## PbGe2SSe2 (Imm2, orthorhombic), at 4 GPa
r2SCANh results
onset of strong absorption (10 per μm): 1.375 eV
reflectance at 589 nm: 53.40 %
refractive index at 589 nm: 5.583
extinction coefficient at 589 nm: 2.142
refractive index at 193 nm: 0.992
extinction coefficient at 193 nm: 2.090

## Cu2MnGeS4 (I-42m, tetragonal), (001)-plane biaxial strain: +2%
r2SCAN results
onset of strong absorption (10 per μm): 1.925 eV
reflectance at 589 nm: 28.55 %
refractive index at 589 nm: 3.157
extinction coefficient at 589 nm: 0.626
refractive index at 193 nm: 2.178
extinction coefficient at 193 nm: 1.537

## Mg4ZnHgAs4 (P3m1, trigonal), -3% strain applied along the [0001] axis
HSE06 results
onset of strong absorption (10 per μm): 1.980 eV
reflectance at 589 nm: 38.43 %
refractive index at 589 nm: 4.151
extinction coefficient at 589 nm: 0.661
refractive index at 193 nm: 1.347
extinction coefficient at 193 nm: 2.631

## Sr5BiPO2 (Cm, monoclinic)
r2SCAN results
onset of strong absorption (10 per μm): 2.204 eV
reflectance at 589 nm: 28.87 %
refractive index at 589 nm: 3.285
extinction coefficient at 589 nm: 0.336
refractive index at 193 nm: 1.382
extinction coefficient at 193 nm: 1.333

## CsMg3ZnPAs2 (Pmm2, orthorhombic), (010)-plane biaxial strain: -1%
r2SCAN results
onset of strong absorption (10 per μm): 2.723 eV
reflectance at 589 nm: 27.25 %
refractive index at 589 nm: 3.178
extinction coefficient at 589 nm: 0.136
refractive index at 193 nm: 1.197
extinction coefficient at 193 nm: 2.116

## CdHfSi2O7 (C2, monoclinic)
M08-SO results
onset of strong absorption (10 per μm): 9.627 eV
reflectance at 589 nm: 5.638 %
refractive index at 589 nm: 1.623
extinction coefficient at 589 nm: 0.000
refractive index at 193 nm: 1.728
extinction coefficient at 193 nm: 0.000

## PbSnO3 (C2/m, monoclinic)
rev-vdW-DF2 results
onset of strong absorption (10 per μm): 2.793 eV
reflectance at 589 nm: 21.80 %
refractive index at 589 nm: 2.750
extinction coefficient at 589 nm: 0.062
refractive index at 193 nm: 2.181
extinction coefficient at 193 nm: 1.515

## Ti3Si4C7 (R3m, rhombohedral), at 4.5 GPa
BEEF-vdW results
onset of strong absorption (10 per μm): 1.332 eV
reflectance at 589 nm: 35.93 %
refractive index at 589 nm: 3.803
extinction coefficient at 589 nm: 0.820
refractive index at 193 nm: 2.587
extinction coefficient at 193 nm: 1.883

## chalcopyrite CuGaSe2, (110)-plane biaxial strain: +0.8%
HSE06 results
onset of strong absorption (10 per μm): 2.703 eV
reflectance at 589 nm: 23.82 %
refractive index at 589 nm: 2.897
extinction coefficient at 589 nm: 0.157
refractive index at 193 nm: 2.408
extinction coefficient at 193 nm: 1.709
measured: unstrained CuGaSe2 (I-42d): refractive index = 2.97 (single crystal, at 810 nm, at 1.53 eV)

## CsKI2O6 (Pm, monoclinic)
r2SCAN results
onset of strong absorption (10 per μm): 3.895 eV
reflectance at 589 nm: 11.07 %
refractive index at 589 nm: 1.998
extinction coefficient at 589 nm: 0.000
refractive index at 193 nm: 1.837
extinction coefficient at 193 nm: 0.720

## In2CS (I-42d, tetragonal), +4.5% axial strain along [110] at fixed cross-section
HSE06 results
onset of strong absorption (10 per μm): 2.890 eV
reflectance at 589 nm: 23.03 %
refractive index at 589 nm: 2.830
extinction coefficient at 589 nm: 0.193
refractive index at 193 nm: 2.058
extinction coefficient at 193 nm: 2.071

## Ge2C3 (C2/m, monoclinic)
r2SCAN results
onset of strong absorption (10 per μm): 2.538 eV
reflectance at 589 nm: 32.72 %
refractive index at 589 nm: 3.666
extinction coefficient at 589 nm: 0.151
refractive index at 193 nm: 2.833
extinction coefficient at 193 nm: 2.550

## ordered Cd0.8Zn0.2O (R3m, rhombohedral), at 2 GPa
r2SCAN results
onset of strong absorption (10 per μm): 1.859 eV
reflectance at 589 nm: 13.68 %
refractive index at 589 nm: 2.000
extinction coefficient at 589 nm: 0.518
refractive index at 193 nm: 1.824
extinction coefficient at 193 nm: 0.568

## RbICl6 (R-3m, rhombohedral)
revM11 results
onset of strong absorption (10 per μm): 6.875 eV
reflectance at 589 nm: 8.480 %
refractive index at 589 nm: 1.822
extinction coefficient at 589 nm: 0.000
refractive index at 193 nm: 2.422
extinction coefficient at 193 nm: 0.000

## Pb3MoO6 (C2/m, monoclinic), -3% biaxial strain in (001), no Poisson relaxation
PBEsol results
onset of strong absorption (10 per μm): 1.747 eV
reflectance at 589 nm: 35.87 %
refractive index at 589 nm: 3.749
extinction coefficient at 589 nm: 0.912
refractive index at 193 nm: 2.093
extinction coefficient at 193 nm: 1.411

## Sr3SnF2 (Cmcm), at 1 GPa
evGW0@r2SCAN results
onset of strong absorption (10 per μm): 2.075 eV
reflectance at 589 nm: 41.43 %
refractive index at 589 nm: 4.532
extinction coefficient at 589 nm: 0.589
refractive index at 193 nm: 1.052
extinction coefficient at 193 nm: 1.191